Calculations on a Ga atom (with a share of the trapped electrons; neighbours O at 1.94, 1.97 and 2.06 Å; nearest metal Zn at 2.44 Å; 3.0 Å from the defect) at interstitial H (charge -1; as a hydroxyl; nearest metals Ga at 2.4 Å, Zn at 2.7 Å, Ga at 2.7 Å, Ga at 3.0 Å and Zn at 3.1 Å) in amorphous Ga-Zn oxide (Ga:Zn = 2:1) with LAK on r²SCAN geometries (remark: such values missed their lab check; a learned potential made the glass; metals trap two of the electrons) yield a ⁷¹Ga quadrupolar coupling constant C_Q of -25.2 MHz and an electric field gradient asymmetry parameter of 0.77.

With LAK on r²SCAN geometries, we obtain for a Ga atom (neighbours O at 1.84, 1.86, 1.86 and 1.89 Å; nearest metal Ga at 3.22 Å; 2.24 Å from the defect) at interstitial H (charge +1; as a hydroxyl; nearest metals Ga at 2.2 Å, Ga at 2.4 Å, Ga at 2.5 Å, In at 2.9 Å and Ga at 3.3 Å) in amorphous In-Ga oxide (In:Ga = 1:2) (remark: such values missed their lab check; a learned potential made the glass) a ⁷¹Ga quadrupolar coupling constant C_Q of 17.1 MHz and an electric field gradient asymmetry parameter of 0.23.

Calculations on a Ga atom (bonded to 4 O at 1.83 to 1.87 Å) (the higher in coupling of 2 such) in amorphous gallium-zinc oxide (5:1 Ga:Zn) (defect-free, quenched sample 8) with r²SCAN with semicore states (remark: such values missed their lab check; a learned potential made the glass) yield a ⁷¹Ga quadrupolar coupling constant C_Q of 21.0 MHz.

With LAK on r²SCAN geometries, we obtain for a Ga atom (bonded to 4 O; 3.92 Å from the defect) at an O vacancy holding one H (charge +1; as H on metal; the missing O was bonded to 3 Ga; nearest metals Ga at 1.9 Å, Ga at 2.2 Å, Ga at 2.5 Å, Ga at 3.4 Å and Ga at 3.4 Å) in amorphous indium-gallium oxide (1:5 In:Ga) (remark: such values missed their lab check; a learned potential made the glass; includes a lasting rearrangement of the glass) a ⁷¹Ga quadrupolar coupling constant C_Q of -22.3 MHz.